First-principles data

## Th3Si2Se in Immm, spin-orbit: if heavy
the bands' velocities (r2SCAN, with PBEsol's spin-orbit correction) results
r2SCAN plasma frequency: 4.11 eV

## Rb₃Au₇ in Cmmm, orthorhombic
r2SCAN results
r2SCAN plasma frequency: 3.40 eV
r2SCAN square-wire resistivity ρ (w = 8 nm, T = 300 K): 34.9 micro-ohm cm
ρ_ph(77 K) from Ziman's formula with r2SCAN: 8.28 micro-ohm cm
Drude relaxation time at 300 K (r2SCAN): 12.0 fs
r2SCAN phonon-limited TCR at 300 K: 0.338 % per K
ratio of the largest to the smallest principal resistivity: 3.76

## Ti₃MoC₃ in Cmcm, orthorhombic
r2SCAN results
r2SCAN plasma frequency: 2.98 eV
r2SCAN square-wire resistivity ρ (w = 8 nm, T = 300 K): 48.9 micro-ohm cm
resistivity due to phonon scattering at 77 K, calculated with Ziman's formula: 3.85 micro-ohm cm
Drude relaxation time at 300 K (r2SCAN): 13.8 fs
r2SCAN phonon-limited TCR at 300 K: 0.446 % per K
r2SCAN electrical resistivity anisotropy ratio (max/min): 1.53

## In7SnO12 in R-3
r2SCAN results
r2SCAN plasma frequency: 2.93 eV
r2SCAN square-wire resistivity ρ (w = 8 nm, T = 300 K): 73.6 micro-ohm cm
resistivity due to phonon scattering at 77 K, calculated with Ziman's formula: 0.54 micro-ohm cm
Drude relaxation time at 300 K (r2SCAN): 44.5 fs
r2SCAN phonon-limited TCR at 300 K: 0.523 % per K
r2SCAN electrical resistivity anisotropy ratio (max/min): 1.01